Computed values

At the HSE06 hybrid DFT level, a neutral P vacancy (site 5 of 5) in Ga8P5As3 in R3m (48-atom cell) (remark: doubtful) shows a calculated width of the largest electronic gap close to E<sub>F</sub> of 0.424 eV.
At the HSE06 hybrid DFT level, a neutral In-site vacancy in InAl<sub>4</sub>P<sub>5</sub> in I-4m2 (periodic cell with 50 atoms) shows a calculated width of the largest electronic gap close to E<sub>F</sub> of 1.232 eV, a calculated highest occupied to lowest unoccupied eigenvalue gap of 0.000 eV, a M<sub>tot</sub> per cell of 1 Bohr magnetons and a highest spin magnetic moment among all atomic sites of 0.103 Bohr magnetons.